DFT results

crystal & space group & case & theory & remark & Δγ per 1% of sites (dilute random solution estimate) [mJ/m²] \\
\hline
Ti & P63/mmc & Ni on Ti's site at the I2 stacking fault on (0001) & DFT (r2SCAN) & this method missed its lab check; this method probably overstates the magnetism & -14.2 \\